{"formula": "trigonal Hf2ZrSe6", "sg": "P-31m", "case": "freestanding sheet, 3 monolayers", "xc": "PBE+D3(BJ)", "average nearest-neighbour interatomic distance [angstrom]": 2.673, "thickness excluding van der Waals radii [angstrom]": 15.34, "average interlayer spacing [angstrom]": 6.079}
{"formula": "Mg2BrCl3", "sg": "Cm", "xc": "HSE06@PBE", "computed VBM–CBM gap [eV]": 6.2}
{"formula": "rhombohedral Sb", "sg": "R-3m", "case": "neutral C interstitial, 32-atom cell, from the pure elements", "xc": "PBE+D3(BJ)", "remark": "doubtful: it includes the strain energy of another functional's geometry", "E_form [eV]": 4.0}
{"formula": "monoclinic W2MoGe3Si3(010) surface", "sg": "Cm", "case": "slab thickness = 4.6 Å", "xc": "DFT (PBE)", "work function φ [eV]": 4.5}
{"formula": "monoclinic NbSnSeS3", "sg": "Pm", "case": "freestanding sheet, number of layers: 1", "xc": "PBE+D3(BJ)", "average nearest-neighbour interatomic distance [angstrom]": 2.493, "thickness excluding van der Waals radii [angstrom]": 3.088, "unit-cell parameter a [angstrom]": 3.546, "b [angstrom]": 6.541}
{"formula": "orthorhombic Ta2NbN3(010) surface", "sg": "Amm2", "case": "slab thickness = 4.4 Å", "xc": "DFT (PBEsol)", "computed VBM–CBM gap [eV]": 0.0}
{"formula": "BaAgAs", "sg": "P63/mmc", "xc": "SCAN", "remark": "doubtful: the gap is so narrow that the bands may be crossed or inverted", "computed direct gap E_g,dir [eV]": 0.094}
{"formula": "trigonal MgCd3Zn2O6", "sg": "P3m1", "xc": "PBEsol+D3(BJ)", "computed energy separation between the highest filled and lowest empty states [eV]": 0.021}
{"formula": "tetragonal CaMnSi", "sg": "P4/nmm", "case": "Si_Mn^0, 24-atom supercell", "xc": "DFT (PBEsol)", "mean outward relaxation of the nearest neighbours around the defect [angstrom]": 0.159, "maximum host-atom displacement Δr_max [angstrom]": 0.185}
{"formula": "In2Ga2Se3Te", "sg": "P3m1", "case": "Si substituting for Ga (next to 1 In and 3 Se), 1 in 8", "xc": "PBE+D3(BJ)", "unit-cell parameter a [angstrom]": 3.999, "cell length c [angstrom]": 16.30, "average distance from the dopant site to its 4 nearest neighbors [angstrom]": 2.445, "change in cell volume per atom [%]": 0.116}
{"formula": "paraguanajuatite (bismuth selenide)", "case": "freestanding sheet, number of layers: 1", "xc": "rSCAN", "valence band maximum below the vacuum level [eV]": 6.2}
{"formula": "rhombohedral In5PAs4", "sg": "R3m", "xc": "r2SCAN+rVV10", "remark": "doubtful: it includes the strain energy of another functional's geometry", "heat of formation [eV atom⁻¹]": -0.4}